Simulation summary

With B2GP-PLYP-D3(BJ)//ωB97X-D3(BJ), we obtain for the gas-phase dissociative electron attachment e⁻ + WF6(NHMe2) → WF6⁻ + HNMe2 (remark: not checked against measurements) a thermochemical threshold energy at 0 K of -2.33 eV.
Calculations on the gas-phase dissociative electron attachment e⁻ + HfCl3(NMe2) → HfCl2(NMe2)⁻ + Cl with B2GP-PLYP-D3(BJ)//ωB97X-D3(BJ) (remark: not checked against measurements) yield a thermochemical threshold energy at 0 K of 4.49 eV.